First-principles data

Formula & Functional & Remark & Result \\
\hline
amorphous Ge$_{27}$Sb$_{39}$Se$_{34}$ & r2SCAN with HSE06's shift & a learned potential made the glass & refractive index n at λ = 1550 nm 4.487 \\
amorphous 62SiO$_{2}$·31MgO·7Y$_{2}$O$_{3}$ & r2SCAN+rVV10 & a learned potential made the glass & density ρ 3.043 g/cm³; Young's modulus E 87.9 GPa; average cation CN 4.58; average bond length d$_{avg}$ 1.879 Å; formation energy E$_{f}$ -3.10 eV/atom \\
amorphous Si81N19 at 2.563 g/cm³ & r2SCAN+rVV10 & a learned potential made the glass & Young's modulus E 143 GPa; mean number of nearest neighbours 3.83; average bond length d$_{avg}$ 2.171 Å; formation energy E$_{f}$ -0.102 eV/atom; hydrostatic pressure 1.4 GPa \\
amorphous 65.5SiO$_{2}$·17P$_{2}$O$_{5}$·13.3TiO$_{2}$·4.2B$_{2}$O$_{3}$ & r2SCAN with HSE06's shift & a learned potential made the glass & calculated Tauc band gap 4.61 eV; refractive index n at λ = 633 nm 1.532 \\
amorphous 78HfO$_{2}$·13.4Sc$_{2}$O$_{3}$·8.5Al$_{2}$O$_{3}$ & r2SCAN with HSE06's shift & a learned potential made the glass & calculated Tauc band gap 5.54 eV; refractive index n at λ = 633 nm 2.043 \\
amorphous 43.6ZnO·21.2In$_{2}$O$_{3}$·35.2SiO$_{2}$ & r2SCAN+rVV10 & a learned potential made the glass & density ρ 5.114 g/cm³; Young's modulus E 88.4 GPa; average cation CN 4.68; average bond length d$_{avg}$ 1.971 Å; formation energy E$_{f}$ -2.13 eV/atom \\
amorphous 72Ta$_{2}$O$_{5}$·28Al$_{2}$O$_{3}$ & r²SCAN & a learned potential made the glass & static dielectric constant ε$_{0}$ 13.1 \\
amorphous 55Ta$_{2}$O$_{5}$·45TiO$_{2}$ & r²SCAN & a learned potential made the glass & static dielectric constant ε$_{0}$ 22.8 \\
amorphous 44.9Al$_{2}$O$_{3}$·29ZnO·26.1SiO$_{2}$ & r2SCAN+rVV10 & a learned potential made the glass & density ρ 3.403 g/cm³; Young's modulus E 125 GPa; average cation CN 4.35; average bond length d$_{avg}$ 1.808 Å; formation energy E$_{f}$ -2.89 eV/atom \\
amorphous Si$_{38}$C$_{62}$ (ρ = 2.297 g/cm³) & r2SCAN+rVV10 & a learned potential made the glass & Young's modulus E 190 GPa; average bond length d$_{avg}$ 1.832 Å; formation energy E$_{f}$ 0.471 eV/atom; hydrostatic pressure -5.4 GPa \\
amorphous 41.8In$_{2}$O$_{3}$·34HfO$_{2}$·24.1SiO$_{2}$ & r2SCAN+rVV10 & a learned potential made the glass & density ρ 6.681 g/cm³; Young's modulus E 99.7 GPa; average cation CN 5.41; average bond length d$_{avg}$ 2.067 Å; formation energy E$_{f}$ -2.50 eV/atom \\
amorphous 67HfO$_{2}$·27TiO$_{2}$·6ZnO & r2SCAN with HSE06's shift & a learned potential made the glass & calculated Tauc band gap 4.31 eV; refractive index n at λ = 633 nm 2.155 \\